When (101) twin-boundary diffusion of interstitial N in MnP-type NiSi is calculated with DFT (r2SCAN) (remark: not checked against measurements; some host atoms leave their sites in the lowest form), the segregation energy referenced to the identical defect in bulk NiSi (negative values favor segregation) is -1.63 eV.